crystal & symmetry & system & method & remark & result \\
\hline
missing O atom with H added, near the boundary of amorphous Al$_2$O$_3$ on amorphous InGaZnO$_4$ & - & within non-crystalline InGaZnO$_4$, 2.5 Å from interface no. 2 & HSE06 & one site in one model; shallow levels aren't counted; the passivant doesn't stay bonded at the defect; includes a wider rearrangement of the stack; its depth differs with its charge & Fermi-level-independent charge state in the band gap of amorphous InGaZnO$_4$ 3 e \\
R3m InGaZnO$_4$ with 25% of the In atoms replaced by W (3.1×10²¹ cm⁻³) & - & periodically doped crystal, Ga and Zn segregated by layer, neutral dopants, cell held at the pristine r2SCAN size and shape, no spin-orbit interaction & TASK on r2SCAN geometries & the same calculation in HSE06 missed its lab check; dopant states pin the Fermi level, so the carrier count is an estimate & calculated doping-induced change in the separation of the host-like conduction and valence band edges 0.317 eV \\
gas-phase dissociative electron attachment e⁻ + HfCl4(PMe3) → HfCl4⁻ + PMe3 & - & - & B2GP-PLYP-D3(BJ)//ωB97X-D3(BJ) & not checked against measurements & E$_{th}$ (thermochemical, 0 K) 0.13 eV \\
aqueous cleavage of the Sn-O bond of Sn(CH3)(OH)2-OSn(OH)2CH3 (a cluster model of a tin-oxo resist) by H2O2 (keeping its O-O bond) & - & 3 extra explicit H2O, [etchant] = 1 M, incoming ligand coordinates to the metal first & LC-ωPBE-D3(BJ)/SMD//B3LYP-D4 & this method missed its lab check; includes the metal's uptake of water; the metal may hold too few waters; forms with a further bridge, which can be much lower, were left out & free energy of the product complex with respect to the isolated reactants at 25 °C 10.6 kJ mol⁻¹ \\
amorphous In-Ga-Zn oxide (In:Ga:Zn = 5:1:3) & - & O atom (bonded to 3 In at 2.02 to 2.08 Å), defect-free, quenched sample 1 & LAK on r2SCAN geometries & such values missed their lab check; a learned potential made the glass & electric quadrupole coupling constant C_Q of the O-17 nucleus 4.54 MHz \\
Si substituting for Al at the coincidence interface of Al3Sc(111) with Ti(0001) & - & substituting for Al 3.6 Å from the interface plane, one solute atom per 0.87 nm², matched at 1:4 surface cells, rotated by 0°, Ti strained by -1.6% and -1.6% & r2SCAN & not checked against measurements; an idealized interface, with no sites tried inside the Ti; a lower structure may exist; a lower, rearranged form isn't counted & segregation energy from substitutional solution in the Al$_3$Sc bulk (negative when the solute is bound) -0.11 eV \\
C dangling bond back-bonded to three Si atoms near the interface of SiO$_2$ on the polar (0001) and (000-1) faces of 4H-SiC & - & 0.8 Å into the 4H-SiC from interface 2, the C face, (000-1), of 4H-SiC against SiO2, total charge 0, reaction: C• + H2 → C-H + H & LC-ωPBE & one path at one site in one model; the products have a lower arrangement; the same calculation in HSE06 missed its lab check & final-state energy relative to the isolated neutral dangling bond and gas-phase H$_2$ 0.36 eV \\
missing O atom near the interface of noncrystalline Al$_2$O$_3$ with the β-Ga$_2$O$_3$($\bar{2}$01) surface & - & distance to interface 2 = 5.4 Å, in a-Al$_2$O$_3$, Al coordination number 3 & TASK & one site in one model; a metastable level in HSE06; not converged with the cell's size; a lower structure may be missing; the same calculation in HSE06 missed its lab check & defect transition energy (+2/+1) measured upward from the top of the β-Ga$_2$O$_3$ valence band 3.65 eV \\
atomic N adsorbed on 4H-SiC(0001), with one H on each top Si atom & - & at an adsorbate coverage of 1.02 per square nanometre & r2SCAN+rVV10 & at best metastable, as a reacted form is lower in r2SCAN+rVV10; a bond of the surface opens & Q$_{Bader}$(adsorbate), net -1.93 e; vacuum level shift upon adsorption -0.03 eV; size of the Hirshfeld-partitioned spin moment on the adsorbed species 0.08 μ_B \\
Ne + Sr system (two neutral atoms in free space) & - & lowest electronic state found, relative to the separated-atom limit & scalar-relativistic CCSD(T) & not checked against measurements & interaction potential at an internuclear distance of 0.2 Å 7322.7 eV; interaction potential at an internuclear distance of 0.25 Å 4613.1 eV; interaction potential at an internuclear distance of 0.3 Å 3024.9 eV; interaction potential at an internuclear distance of 0.35 Å 2061.0 eV; interaction potential at an internuclear distance of 0.4 Å 1458.2 eV; interaction potential at an internuclear distance of 0.45 Å 1068.1 eV \\
Ge(110) surface with each topmost Ge atom bonded to one H atom & - & etch step (*Ge)(*GeH)2GeH + H2(g) → (*Ge)(*GeH)GeH2 + *GeH2 (H2 breaking the Ge-Ge chain bond), 1.36 nm² supercell & HSE06-D3(BJ)//r2SCAN+rVV10 & r2SCAN+rVV10 missed its lab check on barriers & activation energy E$_a$ with respect to the adsorbed reactant state 2.86 eV; ΔE$_{TS}$ vs. isolated reactants 2.81 eV; activation energy of the reverse reaction 1.91 eV \\
polar orthorhombic (Pca21) HfO2 with In on 12.5% of the cation sites and Nb on 12.5% of the cation sites & - & stress-free, one quasi-random Hf24In4Nb4O64 cell & PBEsol & not checked against measurements & lattice parameter a 5.238 Å; lattice parameter b 5.009 Å; c-axis length 5.048 Å \\
reaction Ni(acac)2(g) + 4 SiH2Cl2(g) → NiSi2(s) + 2 CH3C(O)CHCCH2(g) + 2 SiCl2(g) + H2(g) + 4 HCl(g) + 2 H2O(g) & - & acac: acetylacetonate & RPBE//rev-vdW-DF2 & this method missed its lab check, putting depositions too far uphill & reaction energy from total electronic energies 7.24 eV; Gibbs free energy change at 200 °C for gaseous reactants and products each at 1 bar 2.50 eV; Gibbs free energy change at 300 °C for gaseous reactants and products each at 1 bar 1.59 eV; Gibbs free energy change at 400 °C for gaseous reactants and products each at 1 bar 0.67 eV \\
a-InGaZnO$_4$ (low density, 4.75 g/cc) & - & Zn atom (neighbours O at 1.83, 1.88 and 1.88 Å; nearest metal Zn at 2.95 Å; 2.43 Å from the defect) at an O vacancy (charge +2; the missing O was bonded to 2 In and 1 Zn; nearest metals Zn at 2.4 Å, Zn at 2.8 Å, In at 2.9 Å, Ga at 3.9 Å and Zn at 4.0 Å) & LAK ΔSCF on r2SCAN geometries & not checked against measurements; a learned potential made the glass; includes a lasting rearrangement of the glass; without the cell's charged background, about 0.2 eV higher per unit of positive charge & Zn 2p core-level shift (CLS) from the mean Zn binding energy in the pristine film 0.74 eV \\
B-decorated Σ13(510)/[001] STGB in bcc-Mo & - & interstitial, 1.32 solute atoms/nm² & PBEsol + Landauer transport & the same calculation in r2SCAN missed its lab check on pure metals' clean boundaries; may not be converged & additional specific resistance due to the solute -0.027 fΩ m²; specific resistance (resistance × area) 0.532 fΩ m²; average reflection probability R 40.4 %; areal Landauer conductance 0.7582 ×10¹⁵ S/m² \\
amorphous SiO2 with 4.1 OH per nm² & - & reaction Mo(CO)6 → Mo(CO)5* + CO at a full inhibitor layer of (dimethylamino)trimethylsilane (bound by SiMe3(NMe2) + H* → SiC3H9* + C2H7N; 2.8 per nm²), less one molecule per cell,, 1.45 nm² cell & ωB97M-V//r2SCAN+rVV10 & not checked against measurements; one patch of a glass that a learned potential made; the slab has a lower form & saddle-point energy relative to the isolated reactants 0.64 eV; reaction barrier from the adsorbed state 1.30 eV; ΔE$_{TS}$, inhibited minus uninhibited surface, each at its best site 0.42 eV; reaction energy to the adsorbed products, relative to the separated reactants 0.30 eV; reaction energy from the separated reactants to the separated products 0.50 eV \\
amorphous In-Ga-Zn oxide (In:Ga:Zn = 2:1:2) & - & Zn atom (neighbours O at 1.91, 2.04 and 2.04 Å; H at 1.71 Å; nearest metal Zn at 2.78 Å; 1.71 Å from the defect) at an O vacancy holding two H (charge +2; as one H on metal and a hydroxyl; the missing O was bonded to 1 In, 1 Ga and 2 Zn; nearest metals Zn at 1.8 Å, Zn at 2.0 Å, Ga at 2.2 Å, In at 2.9 Å and Zn at 3.3 Å) & HSE06 ΔSCF on r2SCAN geometries & not checked against measurements; a learned potential made the glass; without the cell's charged background, about 0.2 eV higher per unit of positive charge & Zn 2p core-level shift (CLS) from the mean Zn binding energy in the pristine film 0.49 eV \\
C + Sr system (two neutral atoms in free space) & - & unrestricted formalism, lowest electronic state obtained & scalar-relativistic r2SCAN & - & N↑ − N↓ at 0.45 Å separation 0.00; N↑ − N↓ at 0.5 Å separation 0.00; N↑ − N↓ at 0.6 Å separation 0.00; N↑ − N↓ at 0.7 Å separation 0.00; N↑ − N↓ at 0.8 Å separation 0.00; N↑ − N↓ at 0.9 Å separation 0.00 \\
La interstitial defect in hydrogenated a-C with 36 at.% H & - & ensemble mean over amorphous models, lowest-energy site in each & HSE06 on r2SCAN geometries & not checked against measurements; the glass is a bond-switching model & (+1/0) thermodynamic transition level above the valence band edge 1.44 eV \\
m-HfO$_2$ & - & substitutional silicon impurity at the hafnium site (Si$_{\mathrm{Hf}}$), charge +1, spin 1/2, about C1 symmetry, nucleus: Hf with 7 O at 2.05 to 2.23 Å, 2.19 Å from the atom with the most spin & HSE06 & - & Voronoi atomic spin population ρ -0.005 electrons; atomic d spin population ρ$_d$ (PAW sphere) -0.005 electrons \\
inward hydrogen diffusion at CoSi$_2$(111) (Si-terminated) & - & the most weakly bound atom of an adsorbed layer of 10.1 H atoms/nm² (5 per cell), with the others left on the surface, from its most stable site on the surface to that up to 2.58 Å deep, no tunneling & rev-vdW-DF2 + harmonic transition-state theory & not checked against measurements; the thin clean slab is slightly more stable with its upper planes slid; rough, as the saddle is mainly a motion of other atoms; the saddle leads to a state with another adatom moved & log10 of the rate coefficient in 1/s at 200 °C -4.9; log10 of the rate coefficient in 1/s at 300 °C -1.8; log10 of the rate coefficient in 1/s at 400 °C 0.4 \\
gaseous MoO2Cl(NEtMe) & - & name: chloro(ethylmethylamido)dioxomolybdenum & ωB97M-V without VV10//ωB97X-D3(BJ) & - & μ 4.95 D \\
metathesis reaction Ir(CH$_2$CHCH$_2$)(CO)$_3$ + Si$_2$H$_6$ → IrH(CO)$_3$ + CH$_2$CHCH$_2$SiH$_2$SiH$_3$ in the gas phase & - & - & r2SCAN-D4//ωB97X-D3(BJ) & not checked against measurements; part of the path wasn't followed, so the barrier may be higher; one step's saddle wasn't found in DFT & TS enthalpy at 298 K relative to separated reactants (singlet pathway, step 2 of 2) 92.7 kJ mol⁻¹ \\
β-Si3N4 & P63/m & N on Si's site, charge -3, atom: N with 2 N at 1.48 to 1.62 Å and 1 Si at 1.89 Å, part of the defect & r2SCAN ΔSCF & such values missed their lab check & N 1s binding energy minus its site-averaged value in the defect-free lattice -0.74 eV; initial-state term of ΔE$_B$(N 1s) (reference: mean over N sites in the perfect lattice) -0.42 eV; final-state relaxation contribution to the N 1s BE shift from the perfect-lattice N site average -0.32 eV \\
In-Ga-Zn oxide (amorphous, 3:1:2 metal atomic ratio) & - & In atom (bonded to 5 O; 2.68 Å from the defect) at an O vacancy holding one H (charge -1; as H on metal; the missing O was bonded to 3 In; nearest metals In at 1.5 Å, In at 2.2 Å, Ga at 2.5 Å, In at 2.7 Å and In at 3.5 Å) & r2SCAN & not checked against measurements; a learned potential made the glass; it may ionize in a larger cell; metals trap two of the electrons, and in HSE06 such forms are almost never as stable as charge +1; includes a lasting rearrangement of the glass; without the cell's charged background, about 0.2 eV higher per unit of positive charge; with the core hole its sign may differ & initial-state In 1s binding energy relative to the average for indium in the defect-free film -0.23 eV; initial-state In 1s core-level binding energy shift relative to the same atom in the defect-free structure -0.16 eV \\
solid Zn(tmeda)(C8H4F3O2S)2 (C8H4F3O2S has SMILES O=C(C=C([O-])C(F)(F)F)c1cccs1) & - & molecular crystal in the P21/c structure, primitive cell of 4 formula units & r2SCAN-D4//rev-vdW-DF2 & the same calculation in rev-vdW-DF2 missed its lab check on differences between like compounds; melting and decomposition are ignored; this method overstates metal-organics' vapor pressures, on average over tenfold; a very soft mode may overstate the entropy and pressure & log₁₀[p$_{vap}$(25 °C)/Pa] -5.6; log₁₀[p$_{vap}$(150 °C)/Pa] 1.7; log₁₀[p$_{vap}$(200 °C)/Pa] 3.5; log₁₀[p$_{vap}$(250 °C)/Pa] 5.0; sublimation temperature at 1 Torr vapor pressure 434 K \\
hydrogen-passivated Si$_{0.5}$Ge$_{0.5}$(100)-(2×1) surface with a single H on every dimer atom & - & reaction Ge-H* + SiH3Me → Ge-SiH2Me* + H2 (SiH3Me = methylsilane), 1.22 nm² supercell, gas pressure 10 Pa & transition-state theory on rev-vdW-DF2//r2SCAN+rVV10 & this method missed its lab check on sticking probabilities; one random arrangement of the alloy & log10 of the net rate per site in s⁻¹ at 150 °C, ignoring competing reactions -16.8; log10 of the net rate per site in s⁻¹ at 250 °C, ignoring competing reactions -13.2; log10 of the net rate per site in s⁻¹ at 350 °C, ignoring competing reactions -10.8; log10 of the net rate per site in s⁻¹ at 450 °C, ignoring competing reactions -9.0 \\
(11$\bar{2}$3)[1$\bar{1}$00] symmetric tilt grain boundary of hcp Os & - & - & r2SCAN + Landauer transport & this method missed its lab check; may not be converged & specific resistance (resistance × area) 0.780 fΩ m²; average reflection probability R 52.9 %; areal Landauer conductance 0.6784 ×10¹⁵ S/m² \\
alpha-Al$_2$O$_3$ & R$\bar{3}$c & carbon interstitial (C$_{\mathrm{i}}$), overall spin moment 1 μB when the defect charge is +1, 0 μB when it is 0, metastable arrangement when it is 0 & r2SCAN & one charge is never the lowest (negative U); one vibration describes it poorly; such values missed their lab check & Huang–Rhys factor in charge state +1, starting from the geometry of charge state 0 23; energy of the effective phonon mode at charge +1, 1D configuration coordinate for the +1/0 transition 80 meV; Huang–Rhys factor in charge state 0, starting from the geometry of charge state +1 45; energy of the effective phonon mode at charge 0, 1D configuration coordinate for the +1/0 transition 64 meV; luminescence band width at 0 K for capture of a hole by the defect with charge 0 0.55 eV \\
AlRu & Pm$\bar{3}$m & (3 $\bar{1}$ 1) face, unreconstructed, vicinal to Al-ended (100), second lowest-energy edge termination in PBEsol at midway chemical potentials, whose least coordinated atom is Al with 4 neighbours, with 1 more Al atom per period than the crystal and its terraces would have & LDA on rescaled PBEsol geometries & not checked against measurements & WF 4.06 eV \\
single Sc adatom on a defect-free, free-standing h-BN monolayer & - & - & RPBE on r2SCAN+rVV10 geometries & the same calculation in r2SCAN+rVV10 missed its lab check & binding energy at the global-minimum site with respect to the free atom, positive if bound -0.06 eV; E$_{TS}$ (through-sheet penetration, free atom = 0) 4.64 eV \\
H-decorated O vacancy near the interface of amorphous SiO$_2$ on amorphous InGaZnO$_4$ (interface model 2) & - & within non-crystalline SiO$_2$, 5.7 Å from interface no. 2 & HISS & one site in one model; the passivant doesn't stay bonded at the defect; its depth differs with its charge; not checked against measurements & reaction energy of passivation with H$_2$ as the atomic reservoir, E$_F$ at midgap of amorphous InGaZnO$_4$ (negative if exothermic) -1.33 eV \\